DFT results

Sr/Hf co-substituted wurtzite AlN with cation-site fractions of 8.33% Sr and 8.33% Hf (stress-free, one quasi-random Al40Sr4Hf4N48 cell, single domain) was studied in HSE06 (remark: the same calculation in r2SCAN+rVV10 missed its lab check), where its piezoelectric charge coefficient (d33) equals 7.5 pm/V, its piezoelectric charge coefficient (d31) equals -3.2 pm/V, its piezoelectric charge coefficient (d15) equals -3.8 pm/V and its d33,f of a substrate-clamped film along the c axis equals 5.10 pm/V. Al_4 cluster adsorbed on Cu(100) (lowest form found, unreacted with the surface) was studied in r2SCAN+rVV10 (remark: this method missed its lab check; a larger cell may hold a lower, longer shape), where its cluster binding energy per atom vs. separated adatoms on the surface (positive = bound) equals 0.23 eV, its energy cost of splitting off one atom as an isolated adatom equals 0.51 eV, its ΔE per atom relative to bulk metal equals -0.28 eV, its average binding energy per atom of the supported cluster, free-atom reference (positive = bound) equals 4.02 eV and its splitting energy into 2-atom + 2-atom adsorbed clusters equals 0.63 eV.